First-principles data

tetragonal tungsten disilicide / linear response in PBEsol / λ 0.08